Computed values

According to HSE06 hybrid DFT, Si on C's site next to a vacancy of C in C [Fd-3m] (charge 0, spin 1, about D3d symmetry, nucleus: C with 4 C at 1.54 to 1.56 Å, 2.49 Å from the atom with the most spin, mean of 6 alike) has an A_iso(¹³C) of 3.69 MHz, an anisotropic ¹³C HFC A_aniso (A∥ = A_iso + 2A_aniso) of 1.11 MHz, a local spin population from Voronoi analysis of 0.015 electrons, a s-orbital spin population in the atom's PAW sphere of 0.001 electrons and a p-orbital spin population in the atom's PAW sphere of 0.011 electrons.

According to DD-PBE0 on HSE06 geometries, Si on C's site next to interstitial O in 4H-SiC [P63mc] (4H polytype, charge +1, spin 1/2, on the quasi-cubic site of C, about C1 symmetry, nucleus: C with 4 Si at 1.87 to 1.89 Å, 5.91 Å from the atom with the most spin) (remark: this charge is never the stable one) has an A_iso(¹³C) of 16.4 MHz, an anisotropic ¹³C HFC A_aniso (A∥ = A_iso + 2A_aniso) of 2.54 MHz and a local spin population from Voronoi analysis of 0.026 electrons.